{"formula": "WSeTe", "case": "atomically thin sheet", "xc": "PW91", "calculated direct band gap [eV]": 1.500}
{"formula": "orthorhombic WRuIr2", "sg": "Pmm2, orthorhombic", "xc": "PET-MAD-S 1.6 (machine-learned potential)", "V/N [Å^3/atom]": 14.4}
{"formula": "PtPdGe2", "sg": "Pmc21", "xc": "GGA-PBEsol", "remark": "doubtful: it includes the strain energy of another functional's geometry", "E_form [eV per atom]": -0.51}
{"formula": "NiBr2", "case": "atomically thin sheet, two layers, parallel, Br over Ni", "xc": "PBE+D3(BJ)", "calculated band gap E_g [eV]": 0.68}